Simulation summary

formula & case & method & remark & result \\
\hline
Ni(CO)$_{4}$ adsorbed on the Si-terminated (111) face of NiSi$_{2}$ after preadsorption of 2.6 N(CH$_{3}$)$_{2}$ species per nm² & surface cell area 1.15 nm² & RPBE//rev-vdW-DF2 & the same calculation in rev-vdW-DF2 missed its lab check on clean surfaces; an adsorbed state may be short-lived & adsorbate binding energy (negative = attractive) 0.48 eV; change in adsorption energy relative to the clean surface (positive = weaker binding) 0.28 eV \\
SiH3(NMe2) adsorbed on α-cristobalite SiO2(101) with 4.9 OCH3 per nm² & coverage 0.61 per nm², reacted: split into SiH3 (on O) and C3H9N (with CH3 from the surface, unbound), 1 Si-N bond opened & ωB97M-V//r2SCAN+rVV10 & not checked against measurements; other products may be lower & reactive adsorption energy from the gas (negative if exothermic) -1.67 eV \\